Computed values

Crystal; Symmetry; Case; Method; Remark; Result
molybdenum monocarbide (MoC); P-6m2; vacancy-mediated Cu diffusion, on Mo's site, paired with a vacancy of Mo; r²SCAN; "not checked against measurements; activation energies built on it missed their lab check"; "migration energy in the (001) plane 2.69 eV; E_m (3D), upper bound 3.48 eV; maximum saddle-point energy of the dopant-moving jumps, with the lowest dopant–vacancy pair as zero 1.54 eV"
reaction Mo(N(CH3)2)2(NH3)* → Mo(N(CH3)2)2* + NH3* on Mo/N-terminated β-Mo2N(001); -; -; r2SCAN+rVV10//rev-vdW-DF2; "this method puts whole depositions too far uphill; the program warned about an electronic state"; energy of reaction with all species adsorbed separately -0.04 eV
Ti(NMe2)4 adsorbed on Ru(0001), with a quarter layer of O in hcp hollows (2×2); -; coverage 0.99 per nm², intact; r2SCAN+rVV10; -; "shortest bond from adsorbate N to surface Ru 2.22 angstrom; shortest bond from adsorbate Ti to surface O 1.97 angstrom; largest Ti-N bond length change, adsorbed minus free molecule 0.235 angstrom; largest C-N bond length change, adsorbed minus free molecule 0.024 angstrom; largest C-H bond length change, adsorbed minus free molecule 0.016 angstrom"
HfCl4 on the fluorinated rutile TiO2(110) surface carrying 5.2 terminal and 5.2 bridging F atoms per nm²; -; coverage 0.87 per nm², intact; r2SCAN+rVV10; the surface is metastable, as it has a lower form; "sum of the net atomic Bader charges over the adsorbate 0.22 e; vacuum level shift ΔE_vac due to adsorption 0.70 eV"
clean Si(111)-2×2 with adatoms; -; gain peak (mostly the umbrella of CH3 bonded to Si) in the infrared difference spectrum (after less before, reacting groups only, field normal to the surface, 20 cm-1 line width) of the step SiH3CH3(g) → SiH2CH3* + H* (at an adatom and the nearest rest atom (bare Si and bare Si)), 1.5 nm² cell; r2SCAN+rVV10; the product may have lower forms; vibrational frequency in the harmonic approximation 1261 cm-1
amorphous In-Ga-Zn oxide (In:Ga:Zn = 2:1:2); -; O atom (bonded to 1 In, 1 Ga and 1 Zn at 1.85 to 2.18 Å), defect-free, quenched sample 2; LAK on r2SCAN geometries; "such values missed their lab check; a learned potential made the glass; the sign means little, as η is near 1"; NQCC C_Q for ¹⁷O 3.83 MHz
substitutional fluorine impurity (F_O) in an amorphous oxide of In and Ga in the atomic ratio 2:1; -; at an O site originally bonded to Ga at 1.87 Å, Ga at 1.92 Å, In at 2.24 Å, Fermi level at the conduction band minimum, against ½F2 and ½O2; r²SCAN; "a learned potential made the glass; not checked against measurements; one site in one model; may include the glass's own relaxation"; energy required to form the defect in charge state +1 -1.65 eV
bare wurtzite ZnO(10-10); -; "surface Zn atom (bonded to 2 O, and to N of the adsorbate; 0.2 Å above the adsorbate-free surface's top heavy atom) beside the adsorbed product of the step Hf(NMe2)4 → Hf(NMe2)3* + NMe2*, coverage 0.75 per nm²"; HSE06 ΔSCF on r2SCAN+rVV10 geometries; "its lab check passed, but had no case like this; its calibration, in a metal, may not carry over; the product may have lower forms"; Zn 2p3/2 binding energy (referenced to the vacuum level of the adsorbate-free surface, calibrated to one measured line) 1026.47 eV
hydroxylated (-111)-oriented monoclinic HfO2 surface with 2.3 × 10¹⁴ terminal and 2.3 × 10¹⁴ bridging OH per cm²; -; "band of the bend of OH bonded to two Hf (the higher in wavenumber of 2 such; 3 modes per cell) at the reacting site before the step O-H* + HfI4 → O-HfI3* + HI, 1.3 nm² cell"; GGA-PBEsol; "not checked against measurements; rough, from few k-points"; I_IR per cell (in-plane, x + y) 350 km/mol
decomposition of surface-bound SiHF to surface-bound SiH and fluorine adatom on Mo(321); -; -; r2SCAN+rVV10//rev-vdW-DF2; not checked against measurements; energy of reaction with all species adsorbed separately -0.61 eV
gas-phase reaction ZnCl(NHtBu) → ZnCl + NHtBu; -; -; PBE0-D3(BJ); -; "r(Zn-N), leaving ligand, reactant geometry 1.796 angstrom; total WMBO to the leaving ligand 0.58; inverse compliance constant of the breaking bond 300 N/m; Bader fragment charge of the leaving ligand before dissociation -0.49 e; vertical electronic dissociation energy (unrelaxed fragments) 317 kJ/mol"
Si2N2O; Cmc21; O on N's site next to a vacancy of Si, charge +1, atom: N with 1 N at 1.27 Å and 1 O at 1.33 Å, part of the defect; r²SCAN; -; ground-state Bader charge of N 0.23 e
gas-phase fragmentation of the BHF⁻ anion to F⁻ and neutral BH; -; -; ωB97M-V//ωB97X-D3(BJ); not checked against measurements; ΔE_diss(0 K) 3.33 eV
Os; P63/mmc; free-standing 1.9 nm thick (10-10) film, 16 atomic layers, both faces Os-terminated and cut 0.79 Å above the next layer, 300 K, current along [1-210]; r²SCAN; "not checked against measurements; magnetic here, unlike the bulk, perhaps spuriously; functionals differ widely on its moments"; "ballistic electrical conductance per unit width with a rigid -0.2 eV shift of the Fermi level 27.6 G₀/nm; ballistic electrical conductance per unit width with a rigid -0.1 eV shift of the Fermi level 28.9 G₀/nm; ballistic electrical conductance per unit width with a rigid +0.1 eV shift of the Fermi level 28.6 G₀/nm; ballistic electrical conductance per unit width with a rigid +0.2 eV shift of the Fermi level 28.7 G₀/nm"
a-In-Ga-O (cation ratio In:Ga = 1:2); -; O atom (bonded to 1 In and 3 Ga at 1.93 to 2.33 Å), defect-free, quenched sample 2; LAK on r2SCAN geometries; "such values missed their lab check; a learned potential made the glass"; NQCC C_Q for ¹⁷O 2.43 MHz
the fourth intermediate in the aqueous cleavage of the Si-O bond of SiF3-OSi(OH)3 (a cluster model of SiO2) by H3PO4; -; "3 further explicit waters, etchant at 1 mol/L, associative path; at this point: adduct"; ωB97M-V/SMD//B3LYP-D4; -; "Wiberg bond order (WBO) of the silicon–oxygen bond to the leaving group 0.31; net atomic charge of the silicon centre from intrinsic atomic orbitals 1.96 e; net atomic charge of the leaving O from IAO population analysis -0.82 e"